First-principles data

Compound	System	Functional	Remark	Charge state stable throughout the band gap of In$_{0.5}$Ga$_{0.5}$As [e]
an As vacancy near the interface of Al2O3 on As-terminated In0.5Ga0.5As(001)	6.8 Å into the In0.5Ga0.5As from interface 1, the upper As-terminated (001) face of In0.5Ga0.5As against Al2O3, at a site bonded to 2 Ga + 2 In	HISS	one site in one model; shallow levels aren't counted	1